Computed values

| compound | space group | theory | magnetic moment [μ_B/atom] |
|---|---|---|---|
| LiPb3SiSe4I3 | P63 | HSE06 hybrid DFT | 0.0 |
| ZnAl6GeP8 | Pmn21 | r2SCAN meta-GGA | 0.0 |
| KLaBi2O5 | Pnma | r2SCAN meta-GGA | 0.0 |
| Th2MgZnAs2N2 | P-4m2 | r2SCANh | 0.0 |